Computed values

r²SCAN+rVV10//rev-vdW-DF2 predicts that the reaction Cu(iPr-amd)* → Cu* + iPr-amd* on Al-terminated θ-CuAl2(001) precovered with 16.4 H per nm² (1.83 nm² cell, iPr-amd: N,N'-diisopropylacetamidinate) (remark: the same calculation in rev-vdW-DF2 missed its lab check on clean surfaces' barriers; the surface itself rearranges; the layer rearranges into a higher form than its reference, and a lower one may exist; may include a further rebuilding of the surface; the barrier may be far too high, as the top wasn't joined to the reactant; no saddle, as the path falls straight to the products) has an energy of the proposed path's top above the adsorbed reactant of 0.97 eV.